DFT results

At the r2SCANh level, AsCa2K2P (space group P4mm, tetragonal) (remark: doubtful: it includes the strain energy of another functional's geometry) shows an energy relative to the composition-weighted average of KCaAs and KCaP in their P4/nmm forms of 1.467 meV/atom.